DFT results

With r2SCAN on r2SCAN+rVV10 geometries, we obtain for an Y_Al–O_N complex at the 180° domain wall lying in the (101̄0) plane of wurtzite AlN (IDB* inversion domain boundary, zigzag, net defect charge +1e, x, y, z = (0.333, 0.667, 0) and (-0.333, 0.333, 0) in the nonpolar parent phase, one defect in every 93 Å² of boundary) (remark: not checked against measurements; uncorrected for its images' field, which can attract the wall) a binding energy to the wall (positive if they attract) of 0.192 eV and a size of its energy difference between the two domains of 0.000 eV. Calculations on Sc in place of Al at the 180° domain wall on (21-30) in wurtzite AlN (an IDB* with a kink every 2½ cells, whose step moves those kinks, charge 0, one defect per 123 Å² of wall) with HSE06 on r2SCAN+rVV10 geometries (remark: not checked against measurements) yield a binding energy to the wall (positive if they attract) of 0.083 eV and a size of its energy difference between the two domains of 0.000 eV. Calculations on Gd-for-Hf substitution at the (100)-plane 180° ferroelectric domain wall in o-phase (Pca2_1) HfO₂ (wall without tetragonal-mode reversal or polar-layer shift, one q = -1 defect per 51 Å² of wall, located at (0.5, 0, 0.5) in the non-polar parent cell) with r2SCAN on r2SCAN+rVV10 geometries (remark: not checked against measurements; the fixed cell favours places midway through a step; uncorrected for its images' field, which can attract the wall) yield a binding energy to the wall (positive if they attract) of 0.048 eV. Calculations on Be_Ga substitutional defect at the 180° DW on (101̄0) in wz-GaN (IDB* boundary (zigzag), defect carrying charge -1, sheet density of one defect per 99 Å²) with HSE06 on r2SCAN+rVV10 geometries (remark: not checked against measurements; uncorrected for its images' field, which can attract the wall) yield a binding energy to the wall (positive if they attract) of 0.152 eV and a size of its energy difference between the two domains of 0.000 eV. Calculations on an Sc_Al–O_N complex at the 180° domain wall lying in the (112̄0) plane of wurtzite AlN (armchair IDB, q = +1, defect sites (0.333, 0.667, 0) and (0.333, 0.667, -0.5) in the nonpolar reference cell, 1 complex per 107 Å² of boundary) with r2SCAN+rVV10 (remark: not checked against measurements; uncorrected for its images' field, which can attract the wall) yield a binding energy to the wall (positive if they attract) of 0.070 eV and a size of its energy difference between the two domains of 0.301 eV. Calculations on (Al_Hf, V_O) defect pair at the 180° domain wall parallel to (100) in the polar orthorhombic Pca2₁ phase of Hf₀.₅Zr₀.₅O₂ (tetragonal distortion pattern retained, polar layers in registry, alternating cation planes along [001], q = +1, defect pair at fractional coordinates (0, 0, 0) and (0.25, -0.25, -0.25) of the nonpolar parent, 3-coordinate O site, 51 Å² of wall per pair) with r2SCAN on r2SCAN+rVV10 geometries (remark: not checked against measurements; the wall slides freely from some places; the fixed cell favours places midway through a step; the wall is held partway through a step, so it depends on the defects' spacing; uncorrected for its images' field, which can attract the wall) yield a binding energy to the wall (positive if they attract) of 0.392 eV. With PBEsol on r2SCAN+rVV10 geometries, we obtain for (Al_Zr, V_O) defect pair at the 180° domain wall parallel to (010) in the polar orthorhombic Pca2₁ phase of ZrO₂ (X2^- mode changes sign across the DW, polar layers unshifted (locally Pbca), q = +1, pair at (0, 0, 0) and (0.25, -0.25, -0.25) in the nonpolar reference cell, O_3c site, 1 pair/54 Å² of DW) (remark: not checked against measurements; the defect partly reverses its neighbours; uncorrected for its images' field, which can attract the wall) a binding energy to the wall (positive if they attract) of -0.004 eV and a size of its energy difference between the two domains of 0.471 eV. Calculations on paired Sc_Ga substituents at the 180° DW on (213̄0) in wz-GaN (kinked IDB*, kink spacing 2½ cells, migrating by kink motion, charge state 0, defect at fractional coordinates (0.333, 0.667, 0) and (-0.333, 0.333, -0.5) of the nonpolar parent cell, one defect per 87 Å² of wall) with HSE06 on r2SCAN+rVV10 geometries (remark: not checked against measurements) yield a binding energy to the wall (positive if they attract) of 0.206 eV and a size of its energy difference between the two domains of 0.000 eV. Calculations on Fe_Al substitutional defect at the 180° DW on (213̄0) in wz-AlN (IDB* inversion domain boundary, kinks every 2½ unit cells, wall step by motion of these kinks, defect charge 0, 1 defect per 82 Å² of wall) with PBEsol on r2SCAN+rVV10 geometries (remark: not checked against measurements) yield a binding energy to the wall (positive if they attract) of 0.029 eV and a size of its energy difference between the two domains of 0.000 eV. Calculations on Hf substituting for Ti at the 180° domain wall on (100) in tetragonal BaTiO₃ (coherently strained on SrTiO₃, defect in the 0 charge state at (0.5, 0.5, 0.5) of the non-polar reference cell, areal defect density on the wall 1/65 Å⁻²) with r2SCAN+rVV10 (remark: not checked against measurements) yield a binding energy to the wall (positive if they attract) of 0.027 eV and a size of its energy difference between the two domains of 0.000 eV. Calculations on Zr-for-Hf substitution at the (010)-plane 180° ferroelectric domain wall in o-phase (Pca2_1) Hf₀.₅Zr₀.₅O₂ (tetragonal pattern preserved, polar layers aligned, layered cation ordering alternating along c, charge state 0, defect at (0, 0, 0) in the nonpolar parent cell, one defect per 53 Å² of wall area) with r2SCAN on r2SCAN+rVV10 geometries (remark: not checked against measurements) yield a binding energy to the wall (positive if they attract) of 0.023 eV and a size of its energy difference between the two domains of 0.000 eV. With PBEsol on r2SCAN+rVV10 geometries, we obtain for Si in place of Hf at the head-to-tail 90° domain wall on (011) in polar orthorhombic (Pca21) HfO2 (a twin that exchanges b and c, by the operation (a,c,b), charge 0, defect at (0.5, 0.5, 0) of the non-polar parent's cell, one defect per 74 Å² of wall) (remark: not checked against measurements; the wall slides freely from some places) a binding energy to the wall (positive if they attract) of 0.737 eV. Calculations on La-for-Hf substitution at the (010)-plane 180° ferroelectric domain wall in o-phase (Pca2_1) Hf₀.₅Zr₀.₅O₂ (with tetragonal displacements inverted across the wall and no slip of the polar layers, giving local Pbca order, alternating cation planes normal to c, charge state -1, defect occupying (0, 0, 0) in reduced coordinates of the nonpolar parent, 53 Å² of wall per defect) with r2SCAN+rVV10 (remark: not checked against measurements; uncorrected for its images' field, which can attract the wall) yield a binding energy to the wall (positive if they attract) of 0.078 eV and a size of its energy difference between the two domains of 0.000 eV. With HSE06 on r2SCAN+rVV10 geometries, we obtain for F-for-O substitution at the (010)-plane 180° ferroelectric domain wall in o-phase (Pca2_1) HfO₂ (q = +1, O site (CN 4), defect at frac. coords. (0.25, 0.25, 0.25) of the nonpolar parent, Pbca-type DW with tetragonal mode flipped and polar layers in register, DW area 53 Å²/defect) (remark: not checked against measurements; uncorrected for its images' field, which can attract the wall) a binding energy to the wall (positive if they attract) of 0.000 eV and a size of its energy difference between the two domains of 0.001 eV. Calculations on (Sc_Hf, V_O) defect pair at the 180° domain wall parallel to (010) in the polar orthorhombic Pca2₁ phase of Hf₀.₅Zr₀.₅O₂ (with the tetragonal pattern reversed and the polar layers in register, which is locally Pbca, cations ordered in planes that alternate along c, charge +1, defect at (0, 0, 0) and (0.25, -0.25, 0.25) of the non-polar parent's cell, 3-fold O site, one defect per 53 Å² of wall) with r2SCAN on r2SCAN+rVV10 geometries (remark: not checked against measurements; uncorrected for its images' field, which can attract the wall) yield a binding energy to the wall (positive if they attract) of 0.006 eV and a size of its energy difference between the two domains of 0.000 eV. Calculations on a proton bound to O at the 180° domain wall on (100) in tetragonal BaTiO3 (with a and b clamped to SrTiO3, charge +1, defect at (0.5, 0, 0.5) of the non-polar parent's cell, one defect per 65 Å² of wall) with LDA on r2SCAN+rVV10 geometries (remark: not checked against measurements; uncorrected for its images' field, which can attract the wall) yield a binding energy to the wall (positive if they attract) of 0.013 eV and a size of its energy difference between the two domains of 0.000 eV. With PBEsol on r2SCAN+rVV10 geometries, we obtain for Hf-for-Zr substitution at the (010)-plane 180° ferroelectric domain wall in o-phase (Pca2_1) ZrO₂ (tetragonal mode in antiphase across the wall, in-register polar layers (Pbca-like), 0 charge state, defect position (0, 0, 0) in nonpolar parent cell units, one defect every 54 Å² of wall) (remark: not checked against measurements) a binding energy to the wall (positive if they attract) of 0.004 eV and a size of its energy difference between the two domains of 0.000 eV. With PBEsol on r2SCAN+rVV10 geometries, we obtain for As_N substitutional defect at the 180° DW on (213̄0) in wz-GaN (IDB* inversion domain boundary, kinks every 2½ unit cells, wall step by motion of these kinks, defect charge 0, 1 defect per 87 Å² of wall) (remark: not checked against measurements) a binding energy to the wall (positive if they attract) of 0.038 eV and a size of its energy difference between the two domains of 0.000 eV. With r2SCAN on r2SCAN+rVV10 geometries, we obtain for La in place of Hf at the 180° domain wall on (010) in polar orthorhombic (Pca21) HfO2 (with the tetragonal pattern kept and the polar layers in register, charge -1, defect at (0, 0, 0) of the non-polar parent's cell, one defect per 106 Å² of wall) (remark: not checked against measurements; uncorrected for its images' field, which can attract the wall) a binding energy to the wall (positive if they attract) of 0.224 eV and a size of its energy difference between the two domains of 0.003 eV. With r2SCAN on r2SCAN+rVV10 geometries, we obtain for Si-for-Zr substitution at the (100)-plane 180° ferroelectric domain wall in o-phase (Pca2_1) ZrO₂ (with the tetragonal pattern reversed and the polar layers in register, charge 0, defect at (0, 0, 0) of the non-polar parent's cell, one defect per 51 Å² of wall) (remark: not checked against measurements; the defect partly reverses its neighbours; the two domains differ here, though by symmetry they shouldn't; the wall slides freely from some places) a binding energy to the wall (positive if they attract) of -0.093 eV. Calculations on N-for-O substitution at the (100)-plane 180° ferroelectric domain wall in o-phase (Pca2_1) ZrO₂ (same tetragonal distortion in both domains, no polar-layer offset, q = -1, defect at nonpolar parent coordinates (0.25, 0.75, 0.25), 3-coordinate O site, 51 Å² of DW per defect) with PBEsol on r2SCAN+rVV10 geometries (remark: not checked against measurements; the fixed cell favours places midway through a step; uncorrected for its images' field, which can attract the wall) yield a binding energy to the wall (positive if they attract) of 0.099 eV. Calculations on Sn substituting for Ti at the 180° domain wall on (100) in tetragonal BaTiO₃ (coherently strained on SrTiO₃, defect in the 0 charge state at (0.5, 0.5, 0.5) of the non-polar reference cell, areal defect density on the wall 1/65 Å⁻²) with LDA on r2SCAN+rVV10 geometries (remark: not checked against measurements; the defect partly reverses its neighbours) yield a binding energy to the wall (positive if they attract) of 0.036 eV and a size of its energy difference between the two domains of 0.001 eV. Calculations on Bi substituting for Pb at the 180° domain wall on (100) in tetragonal PbTiO₃ (coherently strained on SrTiO₃, defect in the +1 charge state at (0, 0, 0) of the non-polar reference cell, areal defect density on the wall 1/65 Å⁻²) with PBEsol on r2SCAN+rVV10 geometries (remark: not checked against measurements; uncorrected for its images' field, which can attract the wall) yield a binding energy to the wall (positive if they attract) of 0.009 eV and a size of its energy difference between the two domains of 0.001 eV. With r2SCAN on r2SCAN+rVV10 geometries, we obtain for La_Zn substitutional defect at the 180° DW on (213̄0) in wz-ZnO (IDB* inversion domain boundary, kinks every 2½ unit cells, wall step by motion of these kinks, defect charge +1, 1 defect per 89 Å² of wall) (remark: not checked against measurements; uncorrected for its images' field, which can attract the wall) a binding energy to the wall (positive if they attract) of 0.094 eV and a size of its energy difference between the two domains of 0.000 eV.